Computed values

reaction Ir(EtCp)(chd)(g) + 13/2 N2H4(g) → Ir(s) + 13 HCN(g) + 15 H2(g), chd: 1,3-cyclohexadiene by rev-vdW-DF2 (remark: this method missed its lab check, putting depositions too far uphill) => reaction energy (electronic) 15.22 eV, free energy of reaction, ΔGr, at 200 °C and a partial pressure of 1 bar for each gas -2.81 eV, free energy of reaction, ΔGr, at 300 °C and a partial pressure of 1 bar for each gas -5.70 eV, free energy of reaction, ΔGr, at 400 °C and a partial pressure of 1 bar for each gas -8.63 eV
vacuum-separated HfO₂ (100) slab containing 8 cation planes and constructed from the tetragonal structure (space group P42/nmc), top and bottom surfaces each with 4 H₂O added per 37 Å², Miller indices of the 3.6 × 3.6 × 5.2 Å cell by r2SCAN on r2SCAN+rVV10 geometries (remark: not checked against measurements; it may have no barrier to the lower form; only metastable) => ΔE vs. bulk m-phase (P21/c) and free H₂O at 0 K -7.7 meV per cation
CdTe in F-43m, (111) surface, 18.9 Å slab, relaxed in the 1×1 cell, cut between atomic planes 2.84 Å apart, with Cd outermost on one side and Te on the other, on the side cut with Cd outermost, for the Cd atom 0.73 Å below the outermost atom by r2SCAN meta-GGA (remark: may depend on the slab's thickness) => outward displacement from the ideal bulk position -1.45 angstrom, magnitude of the lateral shift from the unrelaxed bulk position 0.10 angstrom, net Bader charge 0.50 e, d_min(Cd-Te) 2.775 angstrom
amorphous InGaZnO4 of low density (5.24 g/cm³), O atom (bonded to 1 In and 2 Ga; 2.88 Å from the defect) at an O vacancy holding one H (charge -1; as H on metal; the missing O was bonded to 2 In and 1 Ga; nearest metals Ga at 1.8 Å, In at 2.2 Å, In at 2.5 Å, Ga at 3.2 Å and In at 3.5 Å) by LAK on r2SCAN geometries (remark: such values missed their lab check; a learned potential made the glass; metals trap two of the electrons, and in HSE06 such forms are almost never as stable as charge +1; includes a lasting rearrangement of the glass) => ¹⁷O quadrupole coupling constant (C_Q) 4.70 MHz